DFT results

## Be2Si2AsP3 (space group C2, monoclinic), Sn replacing As (SnAs)
the study of a defect (r²SCAN, against HSE06's band edges) results
ΔEf of the defect at midgap under optimal growth conditions for its formation: 1.93 eV
mid-gap defect formation energy minimised over sites and allowed chemical potentials: 1.93 eV

## NbTa3Li4O12 (space group R3, rhombohedral), Sn replacing Ta (SnTa)
the study of a defect (r²SCAN, against HSE06's band edges, with one trapped carrier's self-interaction removed) results
ΔEf of the defect at midgap under optimal growth conditions for its formation: 0.46 eV

## GaCdCuS3 (space group Cm, monoclinic), Ca replacing Ga (CaGa)
the study of a defect (r²SCAN, against HSE06's band edges, with one trapped carrier's self-interaction removed) results
ΔEf of the defect at midgap under optimal growth conditions for its formation: 1.17 eV
mid-gap defect formation energy minimised over sites and allowed chemical potentials: 1.17 eV

## SnIn4Se4 (space group Pa-3, cubic), Br interstitial (Br_i)
the study of a defect (r²SCAN, against HSE06's band edges) results
ΔEf of the defect at midgap under optimal growth conditions for its formation: 0.89 eV
energy to form the interstitial from its elemental reservoir at a mid-gap Fermi level: -0.32 eV

## HgCu2SiTe3S (space group Cm, monoclinic), Cl interstitial (Cl_i)
the study of a defect (r²SCAN+rVV10, against HSE06's band edges) results
ΔEf of the defect at midgap under optimal growth conditions for its formation: 2.38 eV
energy to form the interstitial from its elemental reservoir at a mid-gap Fermi level: 0.57 eV

## stannite Cu2ZnSiTe4 (space group I-42m), interstitial Fe
the study of a defect (r²SCAN+rVV10, against HSE06's band edges) results
ΔEf of the defect at midgap under optimal growth conditions for its formation: 2.50 eV
energy to form the interstitial from its elemental reservoir at a mid-gap Fermi level: 1.62 eV

## SnCa2O4 (space group Pbam, orthorhombic), Ag replacing Ca (AgCa)
the study of a defect (r²SCAN, against HSE06's band edges) results
ΔEf of the defect at midgap under optimal growth conditions for its formation: 1.26 eV

## Bi2La4O9 (space group P1, triclinic), Ge replacing Bi (GeBi)
the study of a defect (r²SCAN, against HSE06's band edges) results
ΔEf of the defect at midgap under optimal growth conditions for its formation: 1.19 eV

## Ga3ScN4 (space group Cm, monoclinic), Ga interstitial (Ga_i)
the study of a defect (r²SCAN, against HSE06's band edges) results
ΔEf of the defect at midgap under optimal growth conditions for its formation: 3.51 eV
energy to form the interstitial from its elemental reservoir at a mid-gap Fermi level: 3.51 eV

## In2ZnAg2S5 (space group Cm, monoclinic), Na replacing Zn (NaZn)
the study of a defect (r²SCAN, against HSE06's band edges) results
ΔEf of the defect at midgap under optimal growth conditions for its formation: 0.45 eV

## B8 MgTe, Ni replacing Mg (NiMg)
the study of a defect (r²SCAN+rVV10, against HSE06's band edges) results
ΔEf of the defect at midgap under optimal growth conditions for its formation: 0.85 eV

## Zn4CdSe4S (space group Imm2, orthorhombic), Na replacing Zn (NaZn)
the study of a defect (r²SCAN, against HSE06's band edges, with one trapped carrier's self-interaction removed) results
ΔEf of the defect at midgap under optimal growth conditions for its formation: 0.63 eV